First-principles data

rev-vdW-DF2 run on HfSi in Pnma, (111) surface, outer planes as cut: Hf/Si/Hf/Si at depths of 0.0/0.3/0.4/1.1 Å, axes: 6.9 × 3.8 × 5.2 Å (remark: not checked against measurements) finished: surface energy per unit area = 2.44 J m⁻²
HSE06 on r2SCAN+rVV10 geometries run on free-standing (11-20) film of 4 cation layers cut from hexagonal (P-3m1) La2O3, bare slab, Miller indices for a 3.9 × 3.9 × 6.1 Å cell (remark: not checked against measurements) finished: surface energy per unit area (mean of both faces) = 1.02 J m⁻², energy relative to the bulk hexagonal (P-3m1) phase = 658.8 meV per cation, magnitude of the vacuum-level step across the film = 0.00 eV
r2SCAN on r2SCAN+rVV10 geometries run on vacuum-separated HfO2 (100) slab containing 6 cation planes and constructed from the antipolar orthorhombic structure (space group Pbca), indexed in a 10.0 × 5.2 × 5.0 Å basis, double-sided H2O adsorption, 3 per side per 26 Å² cell (remark: the same calculation in r2SCAN+rVV10 missed its lab check) finished: surface energy per unit area (mean of both faces, relative to the crystal and free H2O at 0 K) = -0.48 J m⁻², adsorption energy per H2O relative to the bare film (negative if favorable) = -1.417 eV
rev-vdW-DF2 run on Rh2Si in Pnma, (012) surface, outer planes as cut: Si/Rh/Rh/Rh2 at depths of 0.0/0.2/0.3/0.9 Å, axes: 5.5 × 3.9 × 7.4 Å (remark: not checked against measurements) finished: surface energy per unit area = 2.37 J m⁻²
LDA on r2SCAN+rVV10 geometries run on a free-standing (100) film of 6 cation layers cut from monoclinic (P21/c) ZrO2, at +1.5% biaxial strain, bare (remark: not checked against measurements) finished: surface energy per unit area (mean of both faces, relative to the equally strained crystal) = 1.76 J m⁻², formation energy from unstrained monoclinic (P21/c) bulk = 562.2 meV per cation, parent-crystal energy at the film's strain, referenced to the bulk monoclinic P21/c phase at zero strain = 40.0 meV per cation, magnitude of the vacuum-level step across the film = 0.00 eV
rev-vdW-DF2 run on cubic platinum dialuminide (3 1 1) surface in Fm-3m, outer planes as cut: Pt/Al/Al/Pt at depths of 0.0/0.4/1.3/1.8 Å (remark: not checked against measurements) finished: surface energy per unit area (at mid-range chemical potentials) = 1.89 J m⁻², surface energy per unit area (Al-poor limit) = 1.79 J m⁻², surface energy per unit area (Al-rich limit) = 1.99 J m⁻²
r2SCAN on r2SCAN+rVV10 geometries run on unsupported (010) nanosheet of 12 cation layers taken from the θ polymorph of Al2O3 (C2/m), bare slab, Miller indices for a 11.8 × 2.9 × 5.6 Å cell (remark: not checked against measurements) finished: surface energy per unit area (mean of both faces) = 2.06 J m⁻², energy relative to the bulk α (corundum, R-3c) phase = 397.0 meV per cation, energy of the crystal that it was cut from relative to the bulk α (corundum, R-3c) phase = 54.6 meV per cation, magnitude of the vacuum-level step across the film = 0.14 eV
one-shot HSE06 on r2SCAN+rVV10 orbitals and geometries run on 6-cation-layer free-standing (110) slab of α-PbO2-structured TiO2 (Pbcn), bare slab, Miller indices for a 4.5 × 5.5 × 4.9 Å cell (remark: not checked against measurements) finished: surface energy per unit area (mean of both faces) = 1.02 J m⁻²
rev-vdW-DF2 run on cubic trimolybdenum silicide (2 1 0) surface in Pm-3n, outer planes as cut: Mo/Mo4Si/Mo/Si at depths of 0.0/0.5/1.1/1.6 Å (remark: not checked against measurements) finished: surface energy per unit area (at mid-range chemical potentials) = 3.18 J m⁻², surface energy per unit area (Si-poor limit) = 3.14 J m⁻², surface energy per unit area (Si-rich limit) = 3.22 J m⁻²
LDA on r2SCAN+rVV10 geometries run on freestanding Hf0.5Zr0.5O2 membrane with (100) faces and 8 cation layers, derived from the polar oIII polymorph (Pca2_1), bare faces, alternately stacked Hf and Zr planes, polar direction parallel to c (remark: not checked against measurements) finished: surface energy per unit area (mean of both faces) = 1.83 J m⁻², energy with respect to the bulk monoclinic (P21/c) phase = 407.2 meV per cation, energy of the parent bulk crystal relative to the bulk monoclinic (P21/c) phase = 43.3 meV per cation, vacuum level difference between the polar faces (positive minus negative) = -0.26 eV
one-shot HSE06 on r2SCAN+rVV10 orbitals and geometries run on freestanding Ga2O3 membrane with (001) faces and 6 cation layers, taken from the β polymorph (C2/m), Miller indices referred to a 12.2 × 3.0 × 5.8 Å cell, under -2% biaxial strain, clean surfaces (remark: not checked against measurements) finished: surface energy per unit area (mean of both faces, relative to the equally strained crystal) = 1.62 J m⁻², energy relative to the bulk β (C2/m) phase without strain = 328.3 meV per cation, energy of the equally strained crystal that it was cut from relative to the bulk β (C2/m) phase without strain = 27.6 meV per cation
DFT (PBEsol) run on cubic aluminum (3 0 1) surface in Fm-3m, unreconstructed (100) vicinal (remark: not checked against measurements) finished: surface energy per unit area = 1.19 J m⁻² [measured: Al (Fm-3m): mean surface energy 0.98 J/m²]
r2SCAN+rVV10 run on (10-10)-cut slab of B4 (wurtzite, P63mc) ZnO with 6 cationic layers and vacuum on both sides, 2×1 lateral supercell (A = 34 Å²), top and bottom surfaces each carrying 3 H2O (remark: this method missed its lab check) finished: surface energy per unit area (mean of both faces, relative to the crystal and free H2O at 0 K) = -0.50 J m⁻², adsorption energy per H2O relative to the bare film (negative if favorable) = -1.252 eV
r2SCAN+rVV10 run on unsupported 4-cation-layer slab model of the rutile (P42/mnm) GeO2 (100) surface, clean surface (remark: not checked against measurements) finished: surface energy per unit area (mean of both faces) = 1.47 J m⁻², energy difference ΔE relative to the bulk tetragonal rutile (P42/mnm) phase = 580.8 meV per cation, magnitude of the vacuum-level step across the film = 0.00 eV
r2SCAN on r2SCAN+rVV10 geometries run on free-standing (0001) film of 10 cation layers cut from layered hexagonal (P63/mmc) GaN, bare slab, Miller indices for a 3.3 × 3.3 × 4.7 Å cell (remark: not checked against measurements) finished: surface energy per unit area (mean of both faces) = 0.41 J m⁻², formation energy E_f with respect to bulk wurtzite (P63mc) = 546.7 meV per cation, energy of the crystal that it was cut from relative to the bulk wurtzite (P63mc) phase = 498.2 meV per cation, magnitude of the vacuum-level step across the film = 0.01 eV
DFT (PBEsol) run on NiAl in Pm-3m, (3 -1 1) surface, unreconstructed, vicinal to Al-ended (100), lowest-energy edge termination in PBEsol at midway chemical potentials, whose least coordinated atom is Al with 7 neighbours, with 1 fewer Al atom per period than the crystal and its terraces would have (remark: not checked against measurements) finished: surface energy per unit area (chemical potentials midway between the pure elements' limits) = 2.23 J m⁻²